Simulation summary

[ωB97M-V without VV10//ωB97X-D3(BJ)] gaseous GaMe2(iPr-amd), name: (N,N'-diisopropylacetamidinato)dimethylgallium: electric dipole moment = 3.00 D
[ωB97X-D3(BJ)] gaseous IrH(hfac)(OH)(CO)2, hfac: hexafluoroacetylacetonate: electric dipole moment = 3.02 D
[rev-vdW-DF2] gaseous Ga2(C8H5F3NO)2(OtBu)4 (C8H5F3NO has SMILES [O-]C(=Cc1ccccn1)C(F)(F)F), from the crystalline phase in P21/c with Z_prim = 4, hypothetical structure borrowing the Al analogue's packing: electric dipole moment = 6.19 D, mean r(Ga–O) = 1.931 Å, mean r(Ga–N) = 2.109 Å
[ωB97X-D3(BJ)] gaseous WOBrF3: electric dipole moment = 0.73 D
[ωB97X-D3(BJ)] gaseous Nb(N(CH3)2)4(HCOO): electric dipole moment = 1.84 D
[PBE0-D3(BJ)] gaseous CHCCHCCO: μ = 2.83 D, HOMO energy = -7.06 eV, calculated HOMO–LUMO energy gap = 3.88 eV, zero-point energy = 125.5 kJ mol⁻¹, standard entropy S° at 298 K = 319 J/(mol K)
[rev-vdW-DF2] gaseous Dy(C5Me5)2(allyl), from the crystal with space group I-4, 4 formula units per primitive cell: electric dipole moment = 1.52 D, mean r(Dy–C) = 2.642 Å
[ωB97X-D3(BJ)] gaseous MoOBr4: electric dipole moment = 0.14 D
[ωB97X-D3(BJ)] gaseous IrH(Me-amd)(SiHCl2)(CO), Me-amd: N,N'-dimethylacetamidinate: electric dipole moment = 4.34 D
[ωB97X-D3(BJ)] gaseous Ga(CH3N(CH3)NH)(CH3)2: electric dipole moment = 0.69 D
[ωB97X-D3(BJ)] gaseous RuH(PH2)(chd)(CO)2, chd: 1,3-cyclohexadiene (remark: a species has a lower, rearranged form): electric dipole moment = 3.30 D
[ωB97X-D3(BJ)] gaseous W(HCOO)(OH)F4 (remark: a species has a lower isomer): electric dipole moment = 3.07 D
[ωB97X-D3(BJ)] gaseous Sc(N(CH3)2)2(C2H5): electric dipole moment = 0.52 D
[ωB97M-V without VV10//ωB97X-D3(BJ)] gaseous V(NCO)4, name: tetrakis(isocyanato)vanadium: electric dipole moment = 0.01 D
[rev-vdW-DF2] gaseous Al(C8H11N2)2(Me) (C8H11N2 has SMILES CC(C)N=Cc1ccc[n-]1), from the crystal with space group P21/c, 8 formula units per primitive cell: electric dipole moment = 0.25 D, mean r(Al–N) = 2.014 Å, mean r(Al–C) = 1.988 Å
[ωB97M-V without VV10//ωB97X-D3(BJ)] gaseous CoH(cod), name: (1,5-cyclooctadiene)hydridocobalt (remark: a ground state's spin is unsure): electric dipole moment = 4.65 D